According to vdW-DF-C09, monoclinic TiPtSe4 [P2/m, no. 10] (remark: doubtful: it includes the strain energy of another functional's geometry) has a ΔE_f of -0.69 eV per atom. According to PBEsol+DMFT, trigonal Ni2Au2In5Bi [P3m1, no. 156] has a largest paramagnetic-state d-shell local moment at long times of 0.040 Bohr magnetons, a largest instantaneous d-electron local moment of 0.945 Bohr magnetons and a mass enhancement factor of 1.117. According to GGA-PBEsol, rhombohedral BSiSbN4 [R3, no. 146] has a ΔE_f of -0.40 eV per atom. At the MS1 level, cubic CaV2O4 [Fd-3m, no. 227] shows a ΔE_f of -2.69 eV per atom.